Relaxed structures from a DFT study of these cases:
- an O vacancy with added 2 H near the interface of Si4O5N2 on Si(001)
- an O vacancy near the interface of Si4O5N2 on Si(001)

They can include metastable forms and reference structures, such as a clean host or a free molecule. Learned potentials proposed many of the starting structures, and made any amorphous part.

A periodic cell (H8N22O53Si154, charge +2), relaxed in r2SCAN:
237
Lattice="11.5491 0 0 0 11.5491 0 -0.5436 -0.5228 28.8671" pbc="T T T"
O 10.947 7.449 0.186
O 0.412 11.383 0.338
O 3.324 11.364 0.348
Si 10.317 11.456 0.501
Si 2.208 3.619 0.616
Si 9.335 3.945 0.634
O 5.179 6.083 0.603
Si 4.606 7.599 0.628
Si 4.972 11.319 0.612
Si 5.238 3.355 0.85
Si 9.494 7.526 1.012
Si 2.301 7.635 0.997
Si 1.866 11.389 1.131
Si 9.567 1.839 1.816
O 5.601 8.142 1.803
Si 1.792 5.576 2.02
Si 9.547 9.638 1.994
Si 5.503 1.514 2.148
Si 5.489 5.31 2.055
Si 1.835 1.886 2.221
Si 9.377 5.61 2.28
Si 5.55 9.714 2.293
Si 1.825 9.445 2.388
Si 7.597 1.749 3.271
Si 11.358 1.881 3.407
Si 11.414 5.589 3.438
Si 7.617 9.692 3.416
Si 3.644 5.581 3.499
Si 7.39 5.653 3.45
Si 11.343 9.484 3.519
Si 3.695 1.749 3.616
Si 3.693 9.579 3.737
Si 7.494 3.676 4.742
Si 7.49 7.65 4.732
Si 11.364 -0.081 4.795
Si 7.581 -0.033 4.838
Si 11.357 7.525 4.826
Si 3.69 3.706 4.915
Si 11.374 3.724 4.864
Si 3.695 7.526 4.882
Si 3.637 -0.086 5.047
Si 9.402 7.536 6.141
Si 9.474 -0.106 6.2
Si 1.74 3.676 6.233
Si 5.635 3.667 6.212
Si 9.411 3.698 6.164
Si 1.733 7.534 6.19
Si 5.63 7.556 6.193
Si 5.649 11.428 6.221
Si 1.666 11.43 6.254
Si 5.625 5.618 7.549
Si 9.406 5.623 7.537
Si 1.7 9.468 7.54
Si 9.431 9.474 7.513
Si 1.711 1.773 7.611
Si 5.605 1.764 7.595
Si 9.443 1.789 7.573
Si 1.726 5.62 7.572
Si 5.597 9.481 7.553
Si 3.661 1.714 8.916
Si 7.521 1.723 8.936
Si 3.677 5.605 8.906
Si 7.516 5.6 8.939
Si 11.337 5.605 8.919
Si 3.636 9.463 8.872
Si 7.519 9.459 8.903
Si 11.341 9.455 8.898
Si 11.349 1.744 8.953
Si 3.648 3.643 10.236
Si 3.63 7.557 10.248
Si 7.491 3.648 10.26
Si 11.351 3.662 10.278
Si 7.5 7.546 10.268
Si 11.352 7.552 10.263
Si 3.631 11.344 10.281
Si 11.352 11.35 10.302
Si 7.495 11.353 10.311
Si 1.745 3.597 11.618
Si 5.559 3.62 11.601
Si 9.412 3.581 11.596
Si 5.553 7.599 11.604
Si 9.434 7.552 11.614
Si 1.718 7.507 11.65
Si 1.733 11.311 11.682
Si 5.537 11.323 11.654
Si 9.429 11.329 11.665
Si 5.47 5.618 12.818
Si 9.442 5.551 12.813
Si 1.719 5.521 12.935
Si 1.716 1.688 13.033
Si 5.508 1.701 12.99
Si 9.41 1.691 13.028
Si 1.761 9.396 13.084
Si 9.409 9.431 13.063
Si 5.57 9.456 13.104
Si 7.461 5.671 14.001
Si -0.247 5.339 14.221
Si 7.434 1.637 14.338
Si 3.643 5.587 14.304
Si -0.211 1.613 14.414
Si 3.628 1.723 14.432
Si -0.203 9.331 14.407
Si 3.671 9.379 14.532
Si 7.514 9.542 14.506
Si 7.272 3.759 15.247
Si -0.187 7.25 15.507
Si 7.433 7.436 15.535
Si 3.554 3.712 15.734
Si 3.68 -0.185 15.825
Si 11.248 3.505 15.8
Si -0.218 11.235 15.801
Si 3.67 7.382 15.867
Si 7.554 -0.077 16.019
Si 9.013 3.692 16.724
Si 9.378 6.876 16.677
Si 5.578 4.335 16.774
Si 5.712 6.684 16.941
Si 1.616 6.773 16.928
Si 1.699 0.066 17.059
H 1.673 1.563 17.064
Si 1.648 4.258 17.074
Si 5.526 -0.125 17.326
Si 9.606 -0.1 17.434
N 9.222 5.249 17.391
O 8.242 2.586 17.73
O 1.322 7.741 18.222
O 5.312 10.025 18.212
O 6.018 3.848 18.308
N 9.588 7.488 18.266
O 9.27 10.107 18.271
N 5.595 1.244 18.452
O 1.907 3.567 18.542
O 6.211 6.8 18.498
O 10.178 0.938 18.592
Si 6.854 2.486 18.606
Si 9.614 5.904 18.919
Si 9.183 8.805 19.211
Si 1.794 -0.185 19.41
O 11.068 5.406 19.446
O 3.401 8.554 19.539
Si 4.389 9.846 19.567
N 3.51 -0.208 19.653
Si 1.798 8.251 19.68
Si 4.487 1.221 19.829
Si 7.051 6.944 19.887
N 7.643 8.578 19.913
N 0.996 1.344 19.979
Si 1.855 2.914 20.041
Si 10.828 1.128 20.096
O 7.382 2.261 20.106
N 8.441 5.849 20.141
N 1.15 9.842 20.073
O 10.228 8.796 20.449
N 3.429 2.433 20.584
O 1.363 6.978 20.663
O 7.52 -0.36 20.753
Si 0.403 5.617 20.805
O 5.36 9.65 20.842
O 10.129 2.32 20.942
O 1.239 4.181 20.949
O 10.603 -0.222 20.966
H 6.075 6.716 20.951
Si 6.975 9.683 21.023
Si -0.271 9.857 21.062
Si 7.036 1.124 21.239
N 5.351 1.111 21.361
Si 9.013 5.586 21.751
N 10.749 5.851 22.043
Si 3.89 1.607 22.12
H 2.933 0.503 22.239
Si 9.269 2.571 22.315
O 8.687 4.078 22.252
H -0.016 9.433 22.428
O 7.984 1.577 22.471
O 7.377 9.23 22.537
O 8.091 6.633 22.58
H 0.844 -0.188 23.014
Si 7.264 7.81 23.31
O 5.672 7.457 23.368
O 10.225 2.332 23.596
O 4.016 2.163 23.652
Si 11 6.178 23.729
H 1.281 4.707 23.806
O 10.881 7.762 24.119
N 0.899 5.479 24.337
O 3.277 8.174 24.302
Si 1.128 -0.304 24.446
H 7.135 4.427 24.395
O 9.681 5.574 24.475
O 2.68 0.077 24.674
Si 4.741 7.576 24.682
N 7.873 7.809 24.916
Si 3.732 1.246 25.001
N 0.92 9.635 25.035
Si 10.474 1.801 25.103
O 0.186 0.795 25.181
N 7.165 5.021 25.212
Si 8.44 6.156 25.335
Si 10.964 8.87 25.309
O 4.647 6.105 25.401
O 9.832 10.026 25.361
O 5.091 0.524 25.481
Si 2.232 8.635 25.473
O 9.184 1.015 25.681
N 5.41 8.696 25.81
O 10.753 3.07 26.048
Si 1.391 5.677 25.983
Si 7.092 8.9 26.026
N 7.313 10.618 26.042
O 3.108 2.163 26.166
Si 5.791 5.238 26.195
O 1.797 7.228 26.151
Si 8.94 11.071 26.239
O 2.554 4.67 26.502
O 2.986 9.48 26.62
Si 6.025 0.02 26.709
O 10.91 8.102 26.74
N 5.172 3.775 26.856
N 8.932 6.268 26.96
Si 3.469 3.459 27.07
N 0.06 5.429 27.056
Si 4.473 9.185 27.145
O 6.591 1.357 27.442
Si -0.395 3.812 27.409
O 6.337 6.131 27.448
Si 10.509 6.688 27.438
O 7.485 8.47 27.555
O 9.278 11.009 27.834
N 5.123 10.616 27.881
Si 6.156 2.842 27.969
Si 7.673 6.892 27.952
O 0.78 2.95 28.121
O 4.368 7.974 28.205
O 7.523 3.548 28.481
O 10.027 3.813 28.549
H 1.252 7.382 28.51
N 3.233 3.079 28.773

A periodic cell (H8N22O53Si154, charge +1, net moment 1 μB), relaxed in r2SCAN:
237
Lattice="11.5491 0 0 0 11.5491 0 -0.5436 -0.5228 28.8671" pbc="T T T"
O 10.942 7.343 0.155
O 3.319 11.333 0.31
O 0.431 11.361 0.283
Si 10.335 11.433 0.504
Si 9.331 3.873 0.57
O 5.181 6.049 0.588
Si 4.598 7.558 0.644
Si 4.961 11.281 0.631
Si 2.21 3.593 0.676
Si 5.214 3.314 0.855
Si 9.499 7.481 1.012
Si 2.299 7.603 1.011
Si 1.87 11.368 1.129
Si 9.582 1.807 1.803
O 5.593 8.102 1.811
Si 5.499 5.269 2.043
Si 1.81 5.55 2.035
Si 9.576 9.604 1.971
Si 5.498 1.476 2.143
Si 1.853 1.844 2.236
Si 9.415 5.541 2.227
Si 5.557 9.685 2.285
Si 1.835 9.434 2.377
Si 7.602 1.727 3.261
Si 11.367 1.864 3.412
Si 7.419 5.617 3.414
Si 11.424 5.572 3.44
Si 7.634 9.664 3.393
Si 3.671 5.574 3.509
Si 11.359 9.461 3.519
Si 3.708 1.73 3.638
Si 3.707 9.569 3.735
Si 7.509 3.655 4.729
Si 7.513 7.616 4.705
Si 7.595 -0.059 4.82
Si 11.366 7.506 4.821
Si 11.373 11.452 4.785
Si 3.709 3.693 4.915
Si 11.387 3.706 4.86
Si 3.709 7.519 4.877
Si 3.65 11.447 5.051
Si 9.415 7.53 6.14
Si 9.486 -0.111 6.193
Si 1.753 3.679 6.236
Si 5.654 3.669 6.212
Si 9.421 3.696 6.162
Si 1.744 7.531 6.19
Si 5.652 7.552 6.183
Si 5.666 11.421 6.219
Si 1.675 11.429 6.253
Si 9.42 5.623 7.54
Si 1.709 9.468 7.536
Si 5.621 9.474 7.549
Si 9.445 9.472 7.511
Si 1.725 1.773 7.609
Si 5.629 1.76 7.589
Si 9.456 1.786 7.569
Si 1.745 5.622 7.578
Si 5.652 5.62 7.55
Si 3.68 1.736 8.914
Si 7.536 1.743 8.94
Si 3.698 5.619 8.912
Si 7.533 5.616 8.949
Si 11.352 5.617 8.925
Si 3.649 9.479 8.866
Si 7.537 9.475 8.909
Si 11.356 9.47 8.903
Si 11.364 1.764 8.955
Si 3.678 3.658 10.249
Si -0.183 -0.179 10.308
Si 7.517 -0.178 10.317
Si -0.183 3.677 10.291
Si 7.515 3.663 10.271
Si -0.182 7.57 10.271
Si 3.653 7.58 10.252
Si 7.525 7.566 10.28
Si 3.652 11.361 10.277
Si 1.765 3.633 11.624
Si 9.427 3.619 11.614
Si 5.586 3.655 11.618
Si 5.573 7.634 11.608
Si 9.454 7.584 11.63
Si 1.754 -0.199 11.679
Si 5.554 -0.189 11.655
Si 9.447 -0.181 11.68
Si 1.737 7.536 11.652
Si 9.465 5.587 12.838
Si 5.52 5.66 12.835
Si 1.735 1.727 13.045
Si 5.545 1.727 13.005
Si 1.741 5.556 12.952
Si 9.424 1.73 13.051
Si 1.783 9.436 13.079
Si 5.599 9.496 13.109
Si 9.431 9.469 13.078
Si 7.494 5.729 14.031
Si -0.227 5.399 14.239
Si 3.676 5.629 14.297
Si -0.196 1.681 14.422
Si 7.454 1.683 14.374
Si 3.657 1.776 14.427
Si -0.173 9.387 14.406
Si 3.692 9.423 14.523
Si 7.534 9.587 14.518
Si 7.303 3.812 15.276
Si -0.156 7.319 15.525
Si 7.487 7.499 15.577
Si 3.585 3.763 15.739
Si -0.222 -0.253 15.804
Si 3.717 -0.137 15.815
Si -0.292 3.569 15.829
Si 3.71 7.429 15.856
Si 7.576 -0.049 16.062
Si 9.031 3.784 16.748
Si 9.437 6.998 16.736
Si 5.595 4.394 16.785
Si 5.742 6.743 16.94
Si 1.666 6.807 16.897
Si 1.722 0.161 17.003
H 1.703 1.658 17.053
Si 1.674 4.312 17.059
Si 5.536 -0.087 17.338
N 9.244 5.353 17.412
Si 9.631 -0.055 17.464
O 8.266 2.68 17.784
O 1.397 7.762 18.236
O 6.007 3.902 18.334
O 5.277 10.072 18.252
N 9.701 7.573 18.364
O 9.439 10.166 18.382
N 5.605 1.287 18.474
O 6.212 6.899 18.514
O 10.204 1.018 18.605
Si 6.862 2.552 18.618
O 1.942 3.668 18.562
Si 9.648 5.961 18.936
H 0.289 9.814 19.217
Si 1.821 -0.024 19.338
Si 9.278 8.877 19.338
O 11.087 5.413 19.463
Si 4.39 9.915 19.621
N 3.497 -0.147 19.706
Si 1.821 8.226 19.701
O 3.384 8.632 19.712
Si 4.504 1.284 19.841
Si 7.072 7.021 19.882
N 1.026 9.898 19.929
N 1.008 1.442 19.978
Si 1.885 2.999 20.04
N 7.697 8.646 19.953
Si 10.831 1.227 20.106
O 7.359 2.318 20.133
N 8.446 5.909 20.132
N 3.45 2.502 20.592
O 10.269 8.942 20.642
O 1.356 7.008 20.704
O 7.534 -0.302 20.781
Si 0.399 5.632 20.822
O 10.113 2.43 20.925
O 5.384 9.714 20.874
O 10.625 -0.096 21.016
O 1.267 4.23 20.99
H 6.105 6.799 20.957
Si 7 9.741 21.052
Si 7.022 1.175 21.254
N 5.339 1.142 21.386
Si -0.261 10.007 21.426
Si 8.991 5.638 21.735
N 10.73 5.858 22.035
Si 3.871 1.647 22.124
H 2.864 0.577 22.188
O 8.609 4.149 22.234
Si 9.224 2.658 22.285
O 7.971 1.635 22.481
O 8.108 6.703 22.573
O 7.371 9.286 22.576
Si 7.263 7.85 23.317
O 5.673 7.472 23.36
O 10.164 2.482 23.576
O 3.971 2.134 23.678
Si 11 6.171 23.707
H 1.185 4.618 23.776
Si 1.153 11.089 23.88
O 10.982 7.787 24.047
H 7.094 4.438 24.337
N 0.886 5.437 24.29
O 3.257 8.124 24.289
O 2.601 0 24.546
O 9.677 5.627 24.476
O 0.106 0.594 24.586
Si 4.747 7.548 24.679
Si 10.537 1.705 24.937
N 7.869 7.81 24.921
Si 3.66 1.143 24.977
N 7.132 5.006 25.172
N 0.909 9.618 25.172
Si 8.399 6.142 25.332
Si 10.889 8.783 25.316
O 5.017 0.401 25.444
O 4.625 6.074 25.374
O 9.814 9.963 25.395
Si 2.261 8.496 25.509
O 9.271 0.959 25.621
N 5.392 8.673 25.809
O -0.474 2.823 25.961
Si 1.357 5.554 25.951
Si 7.076 8.885 26.04
H 0.987 10.214 26.008
N 7.304 10.603 26.033
O 1.79 7.105 26.145
O 3.078 2.031 26.189
Si 5.76 5.191 26.18
Si 8.931 11.057 26.246
O 2.514 4.537 26.426
O 2.964 9.39 26.637
Si 5.983 -0.017 26.689
O 10.898 7.966 26.698
N 5.133 3.726 26.824
N 0.015 5.292 26.998
N 8.888 6.214 26.951
Si 3.44 3.361 27.066
Si 4.475 9.143 27.174
Si -0.371 3.645 27.347
O 6.554 1.341 27.37
O 6.315 6.098 27.415
Si 10.479 6.553 27.425
O 7.465 8.432 27.556
O 9.279 11.007 27.826
N 5.109 10.583 27.874
Si 6.107 2.802 27.968
Si 7.646 6.848 27.965
O 0.746 2.879 28.211
O 4.376 7.918 28.202
O 9.889 3.602 28.28
O 7.442 3.525 28.516
H 1.246 7.312 28.515
N 3.21 3.043 28.765

A periodic cell (H8N22O53Si154, charge +2), relaxed in r2SCAN:
237
Lattice="11.5491 0 0 0 11.5491 0 -0.5436 -0.5228 28.8671" pbc="T T T"
O 10.902 7.281 0.134
O 0.396 11.334 0.257
O 3.277 11.298 0.289
Si 9.288 3.814 0.526
Si 10.3 11.405 0.499
O 5.131 6.012 0.565
Si 4.55 7.521 0.633
Si 4.918 11.245 0.621
Si 2.188 3.551 0.682
Si 5.176 3.272 0.821
Si 9.464 7.438 1.003
Si 2.258 7.571 1.021
Si 1.831 11.338 1.117
Si 9.56 1.778 1.799
O 5.582 8.079 1.76
Si 5.467 5.231 2.017
Si 1.793 5.513 2.038
Si 9.552 9.569 1.959
Si 5.475 1.447 2.125
Si 1.834 1.809 2.239
Si 9.391 5.489 2.197
Si 5.535 9.652 2.264
Si 1.808 9.412 2.376
Si 7.579 1.705 3.252
Si 11.348 1.846 3.41
Si 11.399 5.543 3.428
Si 7.396 5.586 3.39
Si 7.611 9.64 3.382
Si 3.658 5.551 3.505
Si 11.334 9.443 3.517
Si 3.696 1.707 3.634
Si 3.692 9.546 3.724
Si 7.496 3.638 4.722
Si 7.502 7.591 4.689
Si 7.584 -0.079 4.812
Si 11.353 7.484 4.812
Si 11.362 11.437 4.784
Si 3.703 3.674 4.912
Si 11.376 3.69 4.86
Si 3.702 7.501 4.872
Si 3.648 11.426 5.046
Si 9.406 7.521 6.133
Si 1.749 3.674 6.234
Si 5.648 3.663 6.212
Si 9.412 3.691 6.159
Si 1.738 7.522 6.184
Si 5.648 7.544 6.178
Si 1.673 11.423 6.249
Si 5.663 11.415 6.22
Si 9.477 11.433 6.191
Si 9.421 5.62 7.538
Si 1.714 9.465 7.533
Si 5.627 9.47 7.549
Si 9.448 9.469 7.507
Si 1.732 1.772 7.609
Si 5.633 1.759 7.591
Si 9.457 1.785 7.568
Si 1.75 5.619 7.578
Si 5.654 5.618 7.551
Si 3.688 1.75 8.921
Si 7.543 1.754 8.944
Si 3.705 5.627 8.918
Si 11.358 5.625 8.925
Si 3.657 9.489 8.868
Si 7.546 9.483 8.91
Si 11.362 9.478 8.901
Si 11.37 1.774 8.954
Si 7.539 5.625 8.951
Si -0.167 -0.165 10.308
Si 3.671 -0.172 10.282
Si 7.534 -0.165 10.319
Si -0.168 3.689 10.294
Si 3.697 3.673 10.266
Si 7.532 3.677 10.278
Si -0.167 7.582 10.272
Si 3.67 7.593 10.257
Si 7.542 7.578 10.282
Si 9.447 3.643 11.623
Si 1.779 3.66 11.636
Si 5.613 3.682 11.637
Si 9.473 7.605 11.633
Si 5.595 7.657 11.613
Si 1.772 -0.17 11.683
Si 5.577 -0.163 11.662
Si 9.466 -0.156 11.684
Si 1.754 7.561 11.657
Si 9.494 5.614 12.849
Si 5.559 5.694 12.855
Si 5.584 1.751 13.025
Si 1.767 5.589 12.965
Si 1.758 1.755 13.059
Si 9.45 1.757 13.062
Si 1.811 9.469 13.081
Si 5.631 9.524 13.112
Si 9.46 9.496 13.079
Si 7.536 5.773 14.058
Si -0.2 5.451 14.258
Si 3.71 5.669 14.306
Si -0.174 1.728 14.441
Si 7.497 1.716 14.406
Si 3.688 1.819 14.435
Si -0.143 9.433 14.409
Si 3.725 9.459 14.52
Si 7.572 9.617 14.524
Si 7.343 3.855 15.301
Si -0.107 7.38 15.542
Si 7.554 7.551 15.611
Si -0.199 -0.213 15.822
Si 3.767 -0.099 15.81
Si -0.251 3.624 15.844
Si 3.633 3.808 15.754
Si 3.76 7.476 15.861
Si 7.636 -0.037 16.091
Si 9.082 3.865 16.761
Si 5.64 4.446 16.812
Si 9.516 7.098 16.8
Si 1.72 6.866 16.902
Si 1.764 0.202 16.982
Si 5.794 6.8 16.951
H 1.745 1.699 17.076
Si 1.722 4.373 17.059
Si 5.591 -0.05 17.328
N 9.296 5.44 17.428
Si 9.698 -0.039 17.534
O 8.338 2.762 17.817
O 5.331 10.107 18.247
O 1.444 7.824 18.255
O 6.054 3.95 18.366
N 5.672 1.333 18.461
O 6.265 7.006 18.524
N 9.825 7.63 18.471
O 9.632 10.22 18.545
Si 6.925 2.606 18.624
O 1.997 3.75 18.575
O 10.245 1.08 18.654
Si 9.705 5.993 18.962
Si 1.887 0.071 19.307
H 0.351 9.879 19.259
O 11.133 5.407 19.477
Si 9.403 8.919 19.474
Si 4.443 9.959 19.608
N 3.554 -0.094 19.675
Si 1.875 8.248 19.721
O 3.424 8.685 19.741
Si 4.569 1.335 19.813
Si 7.127 7.072 19.89
N 1.066 1.521 19.98
Si 1.953 3.072 20.041
N 7.811 8.679 20.035
N 1.081 9.965 19.986
Si 10.89 1.342 20.125
O 7.409 2.337 20.142
N 8.471 5.929 20.126
N 3.507 2.542 20.58
O 1.367 7.057 20.732
O 7.597 -0.278 20.822
Si 0.427 5.654 20.839
O 10.375 9.056 20.867
O 5.438 9.747 20.858
O 10.153 2.522 20.955
O 1.332 4.28 21.02
H 6.146 6.857 20.954
O 10.73 0.047 21.121
Si 7.044 9.772 21.093
Si 7.057 1.199 21.259
N 5.375 1.157 21.375
Si -0.106 10.185 21.4
Si 8.985 5.662 21.729
N 10.727 5.861 22.025
H 2.884 0.554 22.078
Si 3.885 1.634 22.08
O 8.573 4.187 22.241
Si 9.219 2.714 22.294
O 7.994 1.664 22.493
O 8.117 6.741 22.56
O 7.349 9.31 22.628
O 5.651 7.454 23.343
Si 7.238 7.85 23.323
O 10.133 2.552 23.606
O 3.912 2.06 23.651
H 1.193 4.66 23.712
Si 10.962 6.159 23.698
Si 0.979 10.929 23.889
O 10.92 7.793 23.995
O 2.446 -0.06 24.327
H 7.039 4.419 24.291
N 0.848 5.429 24.273
O 3.204 8.066 24.257
O -0.065 0.494 24.373
O 9.645 5.621 24.473
Si 4.708 7.501 24.653
Si 3.55 1.045 24.905
Si 10.466 1.668 24.904
N 7.832 7.777 24.929
N 7.081 4.967 25.139
N 0.836 9.558 25.14
O 4.574 6.023 25.331
Si 8.346 6.099 25.326
Si 10.788 8.717 25.314
O 4.86 0.236 25.389
O 9.764 9.934 25.407
Si 2.22 8.417 25.489
O 9.21 0.918 25.587
N 5.33 8.621 25.796
Si 1.309 5.49 25.936
O -0.421 2.671 25.965
Si 7.013 8.836 26.045
H 0.938 10.139 25.988
N 7.236 10.557 26.012
O 2.989 1.928 26.131
Si 5.702 5.137 26.15
O 1.75 7.045 26.151
Si 8.855 11.029 26.248
O 2.452 4.445 26.371
Si 5.884 -0.083 26.638
O 2.899 9.367 26.582
O 10.85 7.877 26.665
N 5.067 3.665 26.769
N 8.827 6.154 26.945
Si 3.379 3.27 27.018
N -0.04 5.209 26.964
Si 4.404 9.098 27.157
O 6.447 1.299 27.262
Si -0.401 3.555 27.329
O 6.258 6.042 27.387
Si 10.423 6.465 27.413
O 7.4 8.38 27.556
N 5.044 10.532 27.85
O 9.22 10.992 27.818
Si 6.046 2.749 27.921
Si 7.585 6.792 27.964
O 0.692 2.827 28.241
O 9.814 3.51 28.192
O 4.277 7.864 28.163
O 7.392 3.446 28.473
H 1.202 7.27 28.522
N 3.167 2.975 28.722

A periodic cell (H8N22O53Si154), relaxed in r2SCAN:
237
Lattice="11.5491 0 0 0 11.5491 0 -0.5436 -0.5228 28.8671" pbc="T T T"
O 10.946 7.328 0.175
O 3.322 11.34 0.316
O 0.425 11.362 0.29
Si 10.329 11.445 0.51
Si 2.217 3.58 0.646
Si 9.337 3.88 0.601
O 5.188 6.046 0.596
Si 4.606 7.556 0.648
Si 4.966 11.279 0.625
Si 5.231 3.314 0.854
Si 9.499 7.478 1.014
Si 2.302 7.603 1.002
Si 1.869 11.368 1.125
Si 9.582 1.81 1.82
O 5.578 8.095 1.838
Si 1.806 5.543 2.013
Si 9.572 9.606 1.967
Si 5.503 1.474 2.141
Si 5.498 5.266 2.05
Si 1.851 1.847 2.225
Si 9.398 5.55 2.248
Si 5.552 9.685 2.288
Si 1.836 9.432 2.371
Si 7.601 1.729 3.267
Si 11.371 1.868 3.414
Si 7.408 5.623 3.431
Si 11.425 5.574 3.433
Si 7.632 9.666 3.392
Si 3.659 5.571 3.501
Si 11.358 9.464 3.512
Si 3.707 1.733 3.628
Si 3.702 9.573 3.735
Si 7.506 3.656 4.735
Si 7.507 7.624 4.71
Si 7.593 -0.058 4.821
Si 11.367 7.508 4.814
Si 11.375 11.453 4.781
Si 3.706 3.694 4.911
Si 11.389 3.711 4.858
Si 3.704 7.52 4.87
Si 3.646 11.453 5.046
Si 9.416 7.533 6.134
Si 9.487 -0.11 6.19
Si 1.753 3.682 6.234
Si 5.649 3.67 6.212
Si 9.423 3.698 6.16
Si 1.743 7.535 6.185
Si 5.644 7.555 6.181
Si 5.661 11.423 6.216
Si 1.674 11.432 6.252
Si 5.648 5.623 7.546
Si 9.42 5.626 7.535
Si 1.709 9.471 7.532
Si 5.615 9.477 7.546
Si 9.447 9.473 7.507
Si 1.724 1.776 7.608
Si 5.625 1.761 7.587
Si 9.457 1.787 7.565
Si 1.745 5.626 7.572
Si 3.677 1.738 8.914
Si 7.536 1.744 8.933
Si 3.695 5.623 8.908
Si 7.532 5.62 8.941
Si 11.353 5.621 8.919
Si 3.646 9.483 8.866
Si 7.536 9.476 8.9
Si 11.357 9.472 8.899
Si 11.363 1.766 8.953
Si 3.675 3.664 10.246
Si 3.652 7.582 10.248
Si -0.181 -0.178 10.305
Si 3.651 -0.185 10.276
Si 7.518 -0.179 10.309
Si -0.182 3.682 10.285
Si 7.515 3.666 10.26
Si -0.181 7.572 10.267
Si 7.524 7.569 10.273
Si 5.557 -0.188 11.649
Si 1.763 3.633 11.623
Si 9.426 3.624 11.602
Si 5.588 3.663 11.606
Si 1.738 7.536 11.649
Si 5.573 7.638 11.602
Si 9.454 7.588 11.622
Si 1.754 -0.198 11.679
Si 9.446 -0.182 11.672
Si 9.464 5.59 12.828
Si 5.522 5.664 12.829
Si 1.741 5.557 12.95
Si 1.732 1.727 13.046
Si 5.546 1.736 12.988
Si 9.426 1.736 13.035
Si 1.785 9.434 13.077
Si 5.598 9.497 13.105
Si 9.435 9.469 13.073
Si 7.496 5.746 14.027
Si -0.233 5.4 14.231
Si 7.456 1.701 14.349
Si 3.681 5.625 14.29
Si -0.205 1.669 14.418
Si 3.665 1.766 14.414
Si -0.169 9.386 14.403
Si 3.693 9.422 14.523
Si 7.536 9.596 14.509
Si 7.315 3.826 15.265
Si -0.147 7.316 15.52
Si 7.496 7.512 15.581
Si 3.594 3.75 15.724
Si -0.206 -0.262 15.806
Si 3.709 -0.136 15.809
Si -0.289 3.566 15.812
Si 3.713 7.42 15.851
Si 7.581 -0.023 16.026
Si 9.044 3.804 16.74
Si 9.45 7.018 16.746
Si 5.602 4.389 16.773
Si 5.747 6.737 16.933
Si 1.674 6.77 16.889
Si 1.724 0.19 17.012
H 1.704 1.686 16.962
Si 1.682 4.285 17.044
Si 5.549 -0.081 17.31
Si 9.62 -0.055 17.44
N 9.259 5.37 17.412
O 8.277 2.692 17.758
O 1.388 7.656 18.233
O 5.335 10.073 18.215
O 6.022 3.901 18.32
O 9.286 10.178 18.329
N 5.617 1.293 18.44
N 9.705 7.593 18.377
O 1.936 3.636 18.541
O 6.226 6.857 18.504
O 10.198 1.012 18.575
Si 6.874 2.545 18.595
Si 9.666 5.975 18.942
Si 1.805 -0.107 19.343
Si 9.231 8.906 19.321
O 11.1 5.424 19.46
N 3.516 -0.159 19.631
O 3.433 8.58 19.553
Si 4.388 9.893 19.55
Si 1.829 8.27 19.653
Si 4.502 1.266 19.806
Si 7.071 6.986 19.883
N 7.66 8.618 19.95
H 0.185 9.846 19.907
N 1.197 9.876 19.866
N 0.998 1.413 19.967
Si 1.876 2.967 20.027
Si 10.825 1.246 20.079
O 7.39 2.285 20.097
N 8.463 5.897 20.137
N 3.448 2.477 20.57
O 10.183 9.077 20.645
O 1.375 7.028 20.683
O 7.525 -0.343 20.789
Si 0.439 5.656 20.806
O 5.34 9.699 20.843
O 10.131 2.491 20.878
H 6.099 6.739 20.949
O 10.512 -0.031 21.002
O 1.281 4.229 20.963
Si 6.944 9.709 21.039
Si 7.037 1.157 21.228
N 5.356 1.139 21.349
Si 9.021 5.632 21.739
Si 10.351 10.176 21.936
N 10.76 5.869 22.035
Si 3.883 1.62 22.099
H 2.904 0.53 22.17
Si 9.261 2.652 22.26
O 8.641 4.145 22.256
O 8.004 1.624 22.439
O 8.119 6.694 22.569
O 7.299 9.256 22.568
Si 7.251 7.822 23.316
O 5.669 7.419 23.377
O 10.206 2.418 23.542
O 3.995 2.12 23.652
Si 11.028 6.173 23.711
Si 1.142 -0.389 23.838
H 1.209 4.607 23.795
O 11.023 7.775 24.09
H 7.11 4.434 24.341
N 0.904 5.425 24.307
O 3.261 8.12 24.318
O 9.696 5.625 24.471
O 2.623 -0.003 24.552
Si 4.744 7.534 24.694
O 0.182 0.649 24.76
N 7.878 7.8 24.915
Si 3.674 1.136 24.959
Si 10.543 1.705 24.955
N 7.149 5.004 25.175
N 0.919 9.609 25.234
Si 8.422 6.138 25.328
Si 10.923 8.79 25.349
O 5.04 0.412 25.445
O 4.631 6.063 25.401
Si 2.26 8.509 25.534
O 9.818 9.941 25.466
O 9.255 0.953 25.602
N 5.411 8.66 25.814
O 10.954 2.888 25.974
Si 1.376 5.559 25.965
Si 7.095 8.88 26.033
H 1.001 10.243 26.035
N 7.31 10.597 26.039
O 3.107 2.041 26.171
Si 5.779 5.186 26.186
O 1.815 7.102 26.17
Si 8.934 11.062 26.254
O 2.533 4.54 26.443
Si 5.993 -0.019 26.687
O 10.906 7.961 26.732
O 2.989 9.379 26.668
N 5.157 3.721 26.832
N 0.04 5.299 27.024
N 8.905 6.201 26.953
Si 3.461 3.357 27.057
Si 4.5 9.135 27.178
O 6.566 1.331 27.385
Si -0.372 3.661 27.363
O 6.332 6.087 27.427
Si 10.494 6.55 27.439
O 7.488 8.426 27.551
O 9.257 -0.493 27.846
N 5.125 10.579 27.88
Si 6.131 2.798 27.968
Si 7.664 6.844 27.959
O 0.772 2.857 28.166
O 4.419 7.917 28.22
O 9.954 3.65 28.388
O 7.482 3.509 28.497
H 1.247 7.327 28.511
N 3.229 3.033 28.761
